First-principles data

bilayer of WSiGeN4 (N-Ge-N-W-N-Si-N from the bottom) on WSiGeN4 (N-Si-N-W-N-Ge-N from the bottom) in AbBcBbA BcCaCcB stacking, site order: bottom to top, uppercase = anion; rev-vdW-DF2 with spin-orbit coupling (remark: not checked against measurements); mean electrostatic potential at the upper layer's atoms minus the lower's 80.3 mV
AbC/AcB structure of antiparallel (AP) bilayer CaI₂, site order: bottom to top, uppercase = anion; rev-vdW-DF2 with spin-orbit coupling (remark: not checked against measurements); mean electrostatic potential at the upper layer's atoms minus the lower's -6.6 mV